Computed values

Q: What does r2SCAN+rVV10 give for the reaction N-H* + Ti(NMe2)4 → N-Ti(NMe2)3* + HNMe2 (first ligand exchange) on dimerized silicon (100)-(2×1) whose dimers each carry one hydrogen atom and one NH₂ group, the latter always on the same side of the row (1.18 nm² cell)?
A: The final length of the Ti-N bond formed in the reaction is 1.96 angstrom.

Q: What does r2SCAN+rVV10 give for the reaction N-H* + Ti(NMe2)4 → N-Ti(NMe2)3* + HNMe2 (first ligand exchange) on GaN(101̄0) passivated with one NH₂ group per top-layer Ga and one H atom per top-layer N (0.99 nm² cell)?
A: The final length of the Ti-N bond formed in the reaction is 1.91 angstrom.

Q: What does r2SCAN+rVV10 give for the reaction Hf-N-H* + TiCl4 → Hf-N-TiCl3* + HCl (next cycle's ligand exchange; following N-H* + HfCl4 → N-HfCl3* + HCl and then N-HfCl3* + NH3 → N-HfCl2(NH2)* + HCl and then N-HfCl2(NH2)* + NH3 → N-HfCl(NH2)2* + HCl and then N-HfCl(NH2)2* + NH3 → N-Hf(NH2)3* + HCl; the grafted Hf is bonded to one N and two NH2 of the surface) on β-Si₃N₄(0001) with 6.0 surface NH₂ and 6.0 surface NH species per square nanometre (1.50 nm² cell)?
A: The Ti–N distance for the bond formed in the reaction, in the product is 1.85 angstrom.